{"formula": "H-terminated Si(111) (one H per surface Si atom)", "case": "etch step (*Si)3Si• + SF6(g) → (*Si)3SiF + SF5(g) (the dangling bond taking F from SF6), computational cell spanning 1.15 nm² in the surface plane", "xc": "r²SCAN+rVV10", "change in surface-normal dipole per cell at the TS vs. the pre-reaction surface (outward positive) [e Å]": -0.21, "Hirshfeld charge on the reacting Si atom at the transition state [e]": 0.07, "Hirshfeld charge on the reacting S atom at the transition state [e]": 0.61, "Hirshfeld charge on the reacting F atom at the transition state [e]": -0.14, "outward dipole difference per cell, μ_final − μ_initial, between the surfaces after and before the step, with any gaseous product desorbed [e Å]": -0.12}